First-principles data

ZnBe2S3 in Fdd2, (010) surface, ending in ZnBeS2 over S, from the bulk band edges / r²SCAN / electron affinity (EA) 2.89 eV
orthorhombic bismuth tantalate, W<sub>Ta</sub> / r²SCAN with HSE06 band edges (remark: further charges may be stable) / no. of unpaired electrons for defect charge +1 0.00 / no. of unpaired electrons for defect charge 0 1 / no. of unpaired electrons for defect charge -1 0.00